Computed values

amorphous Si3N4 surface terminated with 4.3 NH2 and 4.3 NH groups per nm², gain peak (mostly the symmetric N-H stretch of weakly hydrogen-bonded NH2 bonded to Si) in the infrared difference spectrum (after less before, reacting groups only, field normal to the surface, 20 cm-1 line width) of the step N-H* + HfCl4 → N-HfCl3* + HCl, supercell cross-section 1.2 nm² by r2SCAN+rVV10 (remark: not checked against measurements; one small patch, and a learned potential made the glass; the product may have lower forms) -> infrared intensity gained (per cell, as that of one line of the same height) 4.5 km/mol
otherwise H-terminated Si(110), gain peak (mostly the antisymmetric deformation of CH3 bonded to Si) in the infrared difference spectrum (after less before, reacting groups only, field normal to the surface, 20 cm-1 line width) of the step Ga(CH3)3(g) → Ga(CH3)2* + CH3* (at two bonded surface atoms (bare Si and bare Si)), supercell cross-section 1.3 nm² by r2SCAN+rVV10 (remark: not checked against measurements; the product may have lower forms) -> infrared intensity gained (per cell, as that of one line of the same height) 2.5 km/mol
bare InAs(110), gain peak (mostly the C-H stretch of CH3 bonded to N; the higher in wavenumber of 2 such) in the infrared difference spectrum (after less before, reacting groups only, field normal to the surface, 20 cm-1 line width) of the step SiMe3(NMe2) → SiMe3* + NMe2*, 1.6 nm² cell by r2SCAN+rVV10 (remark: not checked against measurements; the product may have lower forms) -> infrared intensity gained (per cell, as that of one line of the same height) 60 km/mol
bare Mo(110), gain peak (mostly the umbrella of CH3 bonded to three Mo) in the infrared difference spectrum (after less before, reacting groups only, field normal to the surface, 20 cm-1 line width) of the step NMe2* → NMe* + CH3* (earlier: NMe2 is adsorbed alone), 1.1 nm² cell by r2SCAN+rVV10 (remark: not checked against measurements; the product may have lower forms) -> infrared intensity gained (per cell, as that of one line of the same height) 17 km/mol
α-quartz SiO2(10-10) with 7.6 vicinal silanols per nm², gain peak (mostly the O-H stretch of hydrogen-bonded OH bonded to Hf and Si; the lower in wavenumber of 2 such) in the infrared difference spectrum (after less before, reacting groups only, field normal to the surface, 20 cm-1 line width) of the step O-H* + HfCl4 → O-HfCl3* + HCl, supercell cross-section 1.3 nm² by r2SCAN+rVV10 (remark: not checked against measurements; the product may have lower forms) -> infrared intensity gained (per cell, as that of one line of the same height) 2.9 km/mol
Ge(100)-(2×1), with one OH and one H on each dimer, and every OH on the same side of the row, gain peak (mostly the symmetric C-H stretch of CH3 bonded to Si) in the infrared difference spectrum (after less before, reacting groups only, field normal to the surface, 20 cm-1 line width) of the step O-H* + SiMe3(NMe2) → O-SiMe3* + HNMe2, 1.3 nm² cell by r2SCAN+rVV10 (remark: not checked against measurements; the product may have lower forms) -> infrared intensity gained (per cell, as that of one line of the same height) 2.0 km/mol
bare ruthenium (0001) substrate, gain peak (mostly the C-H stretch of CH3 bonded to C; the higher in wavenumber of 2 such) in the infrared difference spectrum (after less before, reacting groups only, field normal to the surface, 20 cm-1 line width) of the step SiH3(NiPr2) → SiH3* + NiPr2*, supercell cross-section 1.0 nm² by r2SCAN+rVV10 (remark: not checked against measurements; the product may have lower forms) -> infrared intensity gained (per cell, as that of one line of the same height) 33 km/mol
amorphous InGaZnO4 with 6.9 OH per nm², gain peak (mostly the O-H stretch of OH bonded to Ga and Ti) in the infrared difference spectrum (after less before, reacting groups only, field normal to the surface, 20 cm-1 line width) of the step O-H* + TiCl4 → O-TiCl3* + HCl, 1.2 nm² cell by r2SCAN+rVV10 (remark: not checked against measurements; one small patch, and a learned potential made the glass; the product may have lower forms) -> infrared intensity gained (per cell, as that of one line of the same height) 27 km/mol
hydroxylated α-Al2O3(0001) (15.3 bridging OH/nm²), gain peak (mostly the O-H stretch of weakly hydrogen-bonded OH bonded to two Al) in the infrared difference spectrum (after less before, reacting groups only, field normal to the surface, 20 cm-1 line width) of the step O-H* + HfI4 → O-HfI3* + HI, supercell cross-section 1.4 nm² by r2SCAN+rVV10 (remark: not checked against measurements; the product may have lower forms) -> infrared intensity gained (per cell, as that of one line of the same height) 130 km/mol
bare m-HfO2(-111), gain peak (mostly the antisymmetric deformation of CH3 bonded to Si) in the infrared difference spectrum (after less before, reacting groups only, field normal to the surface, 20 cm-1 line width) of the step SiMe3Cl → SiMe3* + Cl*, supercell cross-section 1.3 nm² by r2SCAN+rVV10 (remark: not checked against measurements; the product may have lower forms) -> infrared intensity gained (per cell, as that of one line of the same height) 4.3 km/mol
GaN(10-10) slab with a single H adsorbed on every top-layer N and a single NH2 on every top-layer Ga, gain peak (mostly the symmetric N-H stretch of weakly hydrogen-bonded NH2 bonded to Ga and Hf) in the infrared difference spectrum (after less before, reacting groups only, field normal to the surface, 20 cm-1 line width) of the step N-H* + HfCl4 → N-HfCl3* + HCl, supercell cross-section 1.0 nm² by r2SCAN+rVV10 (remark: not checked against measurements; the product may have lower forms) -> infrared intensity gained (per cell, as that of one line of the same height) 1.2 km/mol
Ir(111), with a quarter layer of O in fcc hollows (2×2), gain peak (mostly the Ir-H stretch of IrH bonded to 9 Ir) in the infrared difference spectrum (after less before, reacting groups only, field normal to the surface, 20 cm-1 line width) of the step Pt(MeCp)Me3 → C9H15Pt* + H* (Pt(MeCp)Me3 dissociates at a C-H bond of the ring's methyl), 1.0 nm² cell by r2SCAN+rVV10 (remark: not checked against measurements; the product may have lower forms) -> infrared intensity gained (per cell, as that of one line of the same height) 1.0 km/mol
hydroxylated (-111)-oriented monoclinic ZrO2 surface with 4.5 × 10¹⁴ bridging OH/cm², gain peak (mostly the O-H stretch of weakly hydrogen-bonded OH bonded to two Zr) in the infrared difference spectrum (after less before, reacting groups only, field normal to the surface, 20 cm-1 line width) of the step O-H* + HfCl4 → O-HfCl3* + HCl, supercell cross-section 1.3 nm² by r2SCAN+rVV10 (remark: not checked against measurements; the product may have lower forms) -> infrared intensity gained (per cell, as that of one line of the same height) 1.6 km/mol